At the HSE06 level, substitutional Zn on the Ga site paired with a vacancy on the N sublattice in wurtzite gallium nitride (charge +1, spin 1/2, about Cs symmetry, nucleus: Ga with 3 N at 1.90 Å, with the most spin, mean of 2 alike) (remark: this charge is never the stable one) shows a nuclear quadrupole coupling constant (NQCC) of gallium-69 of 77.1 MHz, an asymmetry of the EFG tensor of 0.03, a Voronoi atomic spin population ρ of 0.190 electrons, a N$_s$↑ − N$_s$↓ in the atom's PAW sphere of 0.009 electrons, a p contribution to the site's PAW-sphere spin magnetisation of 0.050 electrons and a N$_d$↑ − N$_d$↓ in the atom's PAW sphere of 0.008 electrons.